spinel ZnIn2O4 [Fd-3m] by r2SCAN + spin-orbit coupling → r2SCAN gap with the coupling 1.92 eV